At the HISS level, a sheet of ZrTiI4 shows a computed maximum gap around the Fermi energy of 0.698 eV and a computed HOMO-LUMO gap of 0.698 eV.
At the DFT-PBEsol level, the (010) surface plane of ZrCu2Tl2S4 [C2/m] (3.7 Å film) shows an ionization potential (IP) of 5.23 eV.
At the vdW-DF2 level, the (110) surface plane of ZnO [I4/m] (11.6 Å film) (remark: doubtful: it includes the strain energy of another functional's geometry) shows a surface energy σ of 0.53 J m⁻².
At the DFT-HSE06 level, the (100) surface plane of Sn3K2Te5 [C2/m] (6.8 Å film) shows a computed minimum direct band gap of 0.672 eV.
At the DFT-HSE06 level, a gallium substitutional on germanium (site 2 of 2) in ordered Sn0.25Ge0.75O2 [C2] (1 in 6) (remark: doubtful: it includes the strain energy of another functional's geometry) shows a ΔE_sub of 2.81 eV.
According to MS0, a neutral Sb interstitial in Sr2YRh4Sb3 [P-4m2] (30-atom cell, from the pure elements) (remark: doubtful: it includes the strain energy of another functional's geometry) has a formation energy E_f of 1.09 eV.
At the DFT-HSE06 level, L21 AlCu2Sc (remark: doubtful: it includes the strain energy of another functional's geometry) shows an enthalpy of formation of -0.44 eV/atom.
At the DFT-r2SCAN level, a ruthenium substitutional on iridium in Ir3Zr5 [P6_3/mcm] (1 in 12) shows a cell parameter a of 8.027 Å, a lattice parameter c of 5.539 Å, a ⟨d⟩ from the doped site to its 11 NNs of 2.925 Å and a relative change in volume per atom of -0.053 %.
At the PET-OMat-S (machine-learned potential) level, the (110) surface of Ti4Ag3 [I4/mmm] (8.1 Å film) shows a surface energy σ of 1.57 J m⁻².
According to DFT-PBEsol, BiBa2KO5 [Immm] (remark: without LO-TO splitting) has a highest-frequency Γ mode without LO–TO splitting of 545 cm-1.
According to MVS, the (110) surface plane of Pd8Rh [I4/mmm] (11.6 Å film) has a WF of 4.97 eV.
At the DFT-r2SCAN level, Ca2Fe2O4BrCl [Cm] shows an average volume per atom of 16.9 Å³ per atom.
According to DFT-HSE06, the (100) surface plane of ordered LaP0.8As0.2 [Immm] (8.5 Å film) has a computed band gap Eg of 0.65 eV.
According to BEEF-vdW, a neutral titanium-on-hafnium antisite defect (next to 3 S and 3 Se) in Ti2Hf2SSe7 [P3m1] (36-atom cell, from the pure elements) has a formation energy E_f of 0.84 eV.
At the DFT-PBEsol level, a neutral In vacancy (site 4 of 7) in In7AlP7As [Pm] (32-atom cell, from the pure elements) (remark: doubtful) shows a formation energy E_f of 4.04 eV.
At the DFT-r2SCAN level, a gallium substitutional on indium (site 2 of 2) in Al2InAs3 [P1] (1 in 4) shows a cell parameter a of 4.088 Å, a unit cell dimension b of 7.082 Å, a lattice parameter c of 10.81 Å, a ⟨d⟩ from the doped site to its 4 NNs of 2.465 Å and a relative change in volume per atom of -1.851 %.